Simulation summary

Compound, Symmetry, System, Method, Result
YAl4B, P6/mmm, "wavelength: 250, thickness: 10", DFT-PBE, least plasma energy over polarisations 4.24 eV; reflectance at 250 nm 66 %; plasmonic quality −ε1/ε2 at 250 nm 1.12; lightness L* 82; redness a* 4; yellowness b* -2
Ca6P3N, R3, -, DFT-r2SCAN, energy of formation -1.2 eV per atom
ZnAsS3, C2/m, -, vdW-DF3-opt2, volume 21 Å³ per atom
Mg6IrAl2, P-62m, -, DFT-r2SCAN, energy of formation -0.1 eV per atom
PtS-type platinum monoxide, -, compare: mixture, PBE against the same mixture, energy in PBE above the mixture of its competing phases 155 meV per atom
NaTmPb2, P4/mmm, -, DFT-PBEsol, rise of pressure for each kelvin at fixed volume and 300 K by PBEsol 2.58 MPa/K; adiabatic warming under pressure at 300 K by PBEsol 14.3 K/GPa
LiMnO4 (lithium permanganate), Cmcm, -, DFT-HSE06, theoretical band gap 2.6 eV
TiAl3-type Pd3In, I4/mmm, -, DFT-r2SCAN, volume 16 Å³ per atom